Simulation summary

Formula & Space group & Functional & Result \\
\hline
rhombohedral MgPdCl$_6$ & #146 & r²SCAN+rVV10 & mean atomic volume 23.1 Å^3/atom \\
trigonal ThSiI & #164 & r²SCAN+rVV10 & theoretical density 7.26 g/cc; decomposition energy (negative if stable) -59 meV/atom; cohesive energy 5.29 eV/atom; total DOS at the Fermi energy 0.27 per eV per atom \\
CaMn2N2 & P42/nmc & r2SCAN & magnetization M 0.00 μB/atom \\
cubic KZnH$_3$ & #221 & r2SCAN & theoretical density 3.22 g/cc; decomposition energy (negative if stable) 107 meV/atom; cohesive energy 1.99 eV/atom; total DOS at the Fermi energy 0.05 per eV per atom \\
cubic NiIn$_2$ & #225 & r2SCAN & mean atomic volume 19.5 Å^3/atom \\
tetragonal SrMnRuGe$_2$ & #129 & r2SCAN & mean atomic volume 19.7 Å^3/atom \\
tetragonal KCo$_4$S$_4$ & #139 & r2SCAN & theoretical density 3.99 g/cc; cohesive energy 4.05 eV/atom; total DOS at the Fermi energy 0.40 per eV per atom \\
monoclinic BiB$_2$AsO$_6$ & #5 & HSE06 & computed direct gap E$_g$^dir 4.57 eV; computed fundamental gap including spin–orbit effects 3.79 eV; theoretical density 4.95 g/cc; decomposition energy (negative if stable) 56 meV/atom \\
monoclinic PbHfSe$_3$ & #11 & HSE06 & computed bandgap 1.07 eV \\
orthorhombic Li$_2$Mg$_3$Ge$_2$ & #72 & r2SCAN & computed direct gap E$_g$^dir 0.06 eV \\
BaTiTeO6 & P312 & r2SCAN & bulk modulus B$_0$ 97 GPa \\
monoclinic BaSc$_2$OF$_6$ & #6 & r2SCAN & mean atomic volume 14.1 Å^3/atom \\
CaMg4SnSb2 & R-3m & vdW-DF-cx & mean atomic volume 27.1 Å^3/atom \\
hexagonal rubidium hexafluorotitanate (Rb$_2$TiF$_6$) & #186 & r2SCAN & formation energy per atom -3.53 eV/atom \\
rhombohedral Ra$_2$BiTaO$_6$ & #148 & DD-r²SCANH with spin-orbit coupling & excess of the smallest direct bandgap over the fundamental bandgap at the DD-r2SCANH level 0.01 eV \\
CsSbS2 & C2/c & PBE & magnetization M 0.00 μB/atom \\